First-principles data

At the r2SCAN+rVV10 level, the reaction Mo(cht)(CO)3 → Mo(cht)(CO)2* + CO* (Mo(cht)(CO)3 = tricarbonyl(cycloheptatriene)molybdenum) at a full inhibitor layer of aniline (bound by aniline → C6H6N* + ½ H2; 2.6 per nm²), less one molecule per cell, on bare (110) face of molybdenum (1.54 nm² surface unit cell) (remark: a spectator ligand has slipped on or left its metal; an unconfirmed saddle) shows a reacting Mo-C distance at the transition state (shorter of two) of 2.09 Å, a reacting Mo-C distance at the transition state (longer of two) of 2.61 Å and a reacting Mo-Mo distance at the transition state of 2.61 Å.